Simulation summary

DD-r²SCAN gives Sc on Hf's site next to interstitial H in monoclinic HfO2 in P21/c (in its lowest form at each charge) (remark: the pair may not be bound; not checked against measurements) a charge-state transition level (2-/0) referenced to the VBM of 4.85 eV, a d(ET − EV)/dp, 0/-2 level of 21 meV/GPa and a pressure derivative of the (0/-2) level depth below the conduction-band minimum of -13 meV/GPa.

DD-RSH-CAM gives a silicon interstitial (Si_i) in magnesium aluminium oxide spinel in Fd-3m (remark: a lower state may be missing; the guest may have taken a host atom's site; the host's gap may be too wide; this method missed its lab check) a charge-state transition level (2+/4+) referenced to the VBM of 5.83 eV and a charge-state transition level (2+/4+) under the CBM of 3.41 eV.

HISS gives indium-site sodium (Na_In) in ZB indium monophosphide (net spin moment: 0 μB for charge 0, 1 μB for charge -1) (remark: the spin is unsure; this method missed its lab check) an acceptor ionization energy (-/0) of 0.31 eV and a charge-state transition level (-/0) under the CBM of 1.41 eV.

HSE06 hybrid DFT predicts that an iron interstitial (Fe_i) in MgZn7Se8 in F-43m (ordered phase of the alloy) (remark: a lower state may be missing; less sure for a partly filled d or f shell; the host's gap may be too narrow; this method missed its lab check) has a charge-state transition level (+/2+) referenced to the VBM of 1.29 eV and a charge-state transition level (+/2+) under the CBM of 1.21 eV.

r²SCAN with HSE06 band edges + a hydrogenic model with r²SCAN's band mass gives indium-site silicon (Si_In) in InAl3P4 in P-43m (ordered phase of the alloy) (remark: the host's gap may be too narrow; this method missed its lab check) a charge-state transition level (0/+) referenced to the VBM of 2.32 eV and a donor ionization energy (0/+) of 0.08 eV.

HISS gives a silicon–hydrogen defect pair (Si_Al–H_i) in sapphire (aluminum(III) oxide) (net spin moment: 0 μB for charge 0, 1 μB for charge -1) (remark: this method missed its lab check) an acceptor ionization energy (-/0) of 7.16 eV and a charge-state transition level (-/0) under the CBM of 2.29 eV.

HSE06 hybrid DFT gives titanium-site iridium (Ir_Ti) in lead zirconate titanate 50/50 (Pb2ZrTiO6) in R3m (remark: spin-orbit coupling matters here, and is left out; less sure for a partly filled d or f shell; a charge may not be stable; an unsure finite-size correction; the host's gap is unsure) a charge-state transition level (3+/5+) referenced to the VBM of 0.00 eV and a charge-state transition level (3+/5+) under the CBM of 3.92 eV.

DD-r²SCAN predicts that a magnesium–carbon defect pair (Mg_Si–C_i) in 4H-carborundum in P63mc (Si_k site, net magnetic moment 1 μB when the charge is -1 and 0 μB when it is -2) has a charge-state transition level (2-/-) referenced to the VBM of 2.68 eV and a charge-state transition level (2-/-) under the CBM of 0.82 eV.

HSE06 hybrid DFT predicts that a zinc–vacancy defect pair (Zn_Ga–Vac_As) in CuAu-type InGaAs2 (chemically ordered alloy, most stable configuration at every charge state) (remark: not checked against measurements) has a charge-state transition level (0/2+) referenced to the VBM of 0.07 eV, a d(ET − EV)/dp, +2/0 level of -110 meV/GPa and a pressure derivative of the (+2/0) level depth below the conduction-band minimum of 214 meV/GPa.

r2SCAN meta-GGA gives Al on Si's site next to Zr on Si's site in α-quartz SiO2 in P3221 (in its lowest form at each charge) (remark: the pair may not be bound; not checked against measurements) an acceptor ionization energy (-/0) of 0.94 eV, a d(ET − EV)/dp, 0/-1 level of 33 meV/GPa and a pressure derivative of the (0/-1) level depth below the conduction-band minimum of 60 meV/GPa.

HSE06 on r²SCAN geometries predicts that an extra Ni atom in amorphous Ta2O5 (mean over cells' lowest sites) (remark: not checked against measurements; a learned potential made the glass) has a charge-state transition level (2+/3+) referenced to the VBM of 0.79 eV, a charge-state transition level (+/2+) referenced to the VBM of 3.65 eV and a charge-state transition level (0/+) referenced to the VBM of 4.33 eV.

r²SCAN+rVV10+SOC predicts that an adatom of Ni on free-standing monolayer GeSe (puckered) (remark: depends on the cell's size; an unsure charge correction; such values missed their lab check) has a charge-state transition level (+/2+) referenced to the VBM of -0.52 eV, a charge-state transition level (+/2+) under the CBM of 2.09 eV and a (+2/+1) charge transition level relative to the vacuum level of -5.49 eV.

r2SCAN meta-GGA predicts that a carbon–niobium defect pair (C_O–Nb_Zr) in m-zirconium(IV) oxide (lowest-energy configuration for each charge state) (remark: not checked against measurements) has a charge-state transition level (2-/-) referenced to the VBM of 4.13 eV, a d(ET − EV)/dp, -1/-2 level of 26 meV/GPa and a pressure derivative of the (-1/-2) level depth below the conduction-band minimum of -25 meV/GPa.

DD-RSH-CAM gives an aluminum interstitial (Al_i) in Ge4SeS3 in P-1 (ordered phase of the alloy) (remark: a lower state may be missing; this method missed its lab check) a charge-state transition level (+/3+) referenced to the VBM of 0.52 eV and a charge-state transition level (+/3+) under the CBM of 1.05 eV.

DD-r²SCAN predicts that aluminum-site iron (Fe_Al) in 2H-aluminium nitride (net spin moment: 5 μB for charge 0, 4 μB for charge -1) has an acceptor ionization energy (-/0) of 3.94 eV and a charge-state transition level (-/0) under the CBM of 2.71 eV. In the lab, AlN (P63mc) shows a defect level above the valence band of 3 eV (polycrystal, for Fe, acceptor, (-/0) transition, Al site, PL excitation spectroscopy).

HSE06 hybrid DFT predicts that F on N's site next to interstitial H in wurtzite GaN in P63mc (net spin 0 μB at charge +3 and 1 μB at charge +2) (remark: one charge is never the lowest (negative U); the pair isn't bound at some charges) has a charge-state transition level (2+/3+) referenced to the VBM of 2.58 eV and a charge-state transition level (2+/3+) under the CBM of 0.63 eV.

DD-RSH-CAM gives a chlorine interstitial (Cl_i) in ScAl7N8 in Cm (ordered phase of the alloy) (remark: a lower state may be missing; not converged with the cell's size; the guest may have taken a host atom's site; this method missed its lab check) a charge-state transition level (+/2+) referenced to the VBM of 1.78 eV and a charge-state transition level (+/2+) under the CBM of 4.23 eV.

HSE06 hybrid DFT predicts that oxygen-site carbon (C_O) in wurtzite zinc monoxide in P63mc (M_tot = 0 μ_B at q = +6, M_tot = 1 μ_B at q = +5, metastable state at q = +6) (remark: one charge is never the lowest (negative U); an unsure charge correction) has a charge-state transition level (5+/6+) referenced to the VBM of 0.88 eV and a charge-state transition level (5+/6+) under the CBM of 1.66 eV.

HSE06 on r²SCAN geometries gives an added Ag atom in a-La2Si2O7 (ground-state site in each structural model, averaged over models) (remark: not checked against measurements; a learned potential made the glass) a charge-state transition level (+/2+) referenced to the VBM of 0.99 eV and a charge-state transition level (-/+) referenced to the VBM of 4.15 eV.

r²SCAN with HSE06 band edges gives oxygen-site nitrogen (N_O) in MgZnO2 in Pmc21 (ordered alloy, 2a site coordinated by 2 Mg and 2 Zn at an average distance of 1.98 Å) (remark: an unsure finite-size correction; the host's gap may be too narrow; this method missed its lab check) a charge-state transition level (+/3+) referenced to the VBM of 0.71 eV and a charge-state transition level (+/3+) under the CBM of 3.16 eV.

DD-r²SCAN gives a carbon–vacancy defect pair (C_Si–Vac_Ge) in zinc-blende SiGe (ordered compound, not a random alloy, M_tot(q = -1) = 1 μB, M_tot(q = -2) = 0 μB) (remark: the same atoms are lower as another defect) a charge-state transition level (2-/-) referenced to the VBM of 0.88 eV and a charge-state transition level (2-/-) under the CBM of 0.22 eV.

HISS predicts that gallium-site sodium (Na_Ga) in β-gallium sesquioxide in C2/m (6-coordinate Ga site, mean Ga–O bond length 2.00 Å, spin-only moments 1 μB (charge -1) and 0 μB (charge -2)) (remark: this method missed its lab check) has a charge-state transition level (2-/-) referenced to the VBM of 2.07 eV and a charge-state transition level (2-/-) under the CBM of 3.32 eV.

r²SCAN with HSE06 band edges + a hydrogenic model with r²SCAN's band mass predicts that aluminum-site tin (Sn_Al) in Ga7AlAs8 in F-43m (ordered phase of the alloy) (remark: spin-orbit coupling matters here, and is left out; this method missed its lab check) has a charge-state transition level (0/+) referenced to the VBM of 1.48 eV and a donor ionization energy (0/+) of 0.01 eV.

r²SCAN with HSE06 band edges gives selenium-site carbon (C_Se) in Zn4SeS3 in P-43m (ordered phase of the alloy) (remark: the host's gap may be too narrow) a charge-state transition level (0/2+) referenced to the VBM of 0.38 eV, a charge-state transition level (0/2+) under the CBM of 2.65 eV, an acceptor ionization energy (-/0) of 0.83 eV, a charge-state transition level (-/0) under the CBM of 2.21 eV, a charge-state transition level (2-/-) referenced to the VBM of 1.79 eV and a charge-state transition level (2-/-) under the CBM of 1.24 eV.